Calculated properties

formula, case, theory, remark, minimum bond distance r_min(In–O) [Å], largest bond length d(In–O) [Å], distance from surface In to the bonded O atom of the adsorbate [Å]
hydroxylated (111)-oriented slab of bixbyite In2O3 with 3.4 bridged OH groups per nm², "surface In atom (bonded to 5 O, and to O of the adsorbate; 1.4 Å below the adsorbate-free surface's top heavy atom; one of 2 alike) beside the adsorbed product of the step OH* + CF3COOH → O2CCF3* + H2O, areal coverage of 0.56 per square nanometer", r2SCAN+rVV10, the product may have lower forms, 2.11, 2.33, 2.23